Calculated properties

formula & space group & functional & result \\
\hline
CeF2LiN & Cmcm & HSE06 hybrid DFT & calculated electronic band gap 2.60 eV \\
ZrNi2P2 & I4/mmm & r2SCAN meta-GGA & volumetric mass density 6.97 g/cc; decomposition energy (negative if stable) 101 meV/atom; cohesive energy of the solid 5.26 eV/atom; electronic DOS g(EF) 0.30 per eV per atom \\
SbSe2Tl & C2/c & r2SCAN meta-GGA & electron DOS mass 1.16 m₀; electron effective mass in the lightest direction 0.24 m₀; effective electron mass mn* in the direction of largest mass 1.86 m₀; CB to CB+1 separation ΔE at the CBM k-point 1.49 eV; valence-band DOS effective mass 1.75 m₀; effective hole mass mh* along the direction of smallest mass 0.26 m₀ \\
Mg2Sb & F-43m & r2SCAN meta-GGA & heat of formation -0.09 eV/atom \\